{"compound": "monoclinic Rb3U2NpS6", "space_group": "C2/m", "method": "r2SCAN+rVV10", "avg. Bader charge (Rb) [e]": 0.79, "avg. Bader charge (U) [e]": 1.93, "avg. Bader charge (Np) [e]": 1.85, "avg. Bader charge (S) [e]": -1.35}
{"compound": "orthorhombic Ir2CuB", "space_group": "Cmcm", "method": "r²SCAN", "avg. Bader charge (Ir) [e]": -0.30, "avg. Bader charge (Cu) [e]": 0.29, "avg. Bader charge (B) [e]": 0.31}
{"compound": "tetragonal La2PdPt4Si3", "space_group": "P-4m2", "method": "r²SCAN", "avg. Bader charge (La) [e]": 1.69, "avg. Bader charge (Pd) [e]": -0.31, "avg. Bader charge (Pt) [e]": -1.33, "avg. Bader charge (Si) [e]": 0.75}
{"compound": "SrPd6Cu6", "space_group": "Immm", "method": "r²SCAN", "avg. Bader charge (Sr) [e]": 1.36, "avg. Bader charge (Pd) [e]": -0.31, "avg. Bader charge (Cu) [e]": 0.08}